Computed values

bare Si(100), with buckled dimers (p(2×2)), surface Si atom (bonded to 3 Si, and to F of the adsorbate; 0.3 Å below the adsorbate-free surface's top heavy atom; one of 2 alike) beside reacted octafluorocyclobutane (split into C4F6 (with no bond to the surface) and 2 × F (on Si)), coverage 0.85 per nm² by r2SCAN ΔSCF on r2SCAN+rVV10 geometries (remark: its lab check passed, but had no case like this; other products may be lower) → Si 2p3/2 core-level binding energy (CLBE, from the surface's pre-adsorption vacuum level, aligned to one measured peak) 105.25 eV, ΔEB(Si 2p3/2) relative to the substrate line 1.01 eV, Si 2p3/2 XPS shift due to initial-state effects, measured from the substrate's own peak 0.57 eV, Si 2p3/2 core-level shift from the substrate line (final-state part only) 0.44 eV